DFT results

formula	symmetry	case	method	remark	result
tetragonal AsCu3Te4	I-42m	neutral C_i, supercell size: 32 atoms	DFT-HSE06	-	mean density of states in a window of roughly ±0.4 eV centred on EF 0.231 states/eV per atom
CaMg2Cu2	C2/m	neutral Mg-on-Cu antisite, 45-atom cell	DFT (LDA)	-	mean density of states in a window of roughly ±0.4 eV centred on EF 0.437 states/eV per atom
orthorhombic CrN6Ti3Zr2	Amm2	neutral V_N (site 5 of 6), supercell size: 24 atoms	DFT-HSE06	-	mean density of states in a window of roughly ±0.4 eV centred on EF 0.269 states/eV per atom; spin polarization near the Fermi level -10.26 %; net spin magnetic moment per cell 6.594 μB; maximum site-projected spin moment 3.035 μB
Zn2VFe3O8	R-3m	F substituting for O (next to 3 Fe and 1 Zn), 1 in 16	DFT-r2SCAN	doubtful: the cells may differ in a second way, such as a distortion that only some of them made, so their differences needn't come from the stated change	mean density of states in a window of roughly ±0.4 eV centred on EF 0.361 states/eV per atom; spin polarization near the Fermi level -10.14 %; net spin magnetic moment per cell 31.95 μB; maximum site-projected spin moment 4.002 μB